DFT results

ordered Al0.5Ga1.5SbBi (space group C2) by DFT-PBE -> ΔE_mix vs. I-42d Ga2SbBi and I-42d Al2SbBi 2.952 meV/atom
Pt4GeSi (space group C2/m), (010) surface, 6.0 Å film by DFT-PBEsol -> vacuum work function 4.94 eV
TiVI6 (space group P-31m), neutral H in an interstitial position (H_i), periodic cell with 24 atoms by PBE+D3(BJ) -> maximum host-atom displacement 0.234 Å
GaSb (1 0 0) surface (space group I-4m2), t_film = 16.6 Å by DFT (r2SCAN) (remark: doubtful: it includes the strain energy of another functional's geometry) -> γ_surf 0.41 J m⁻²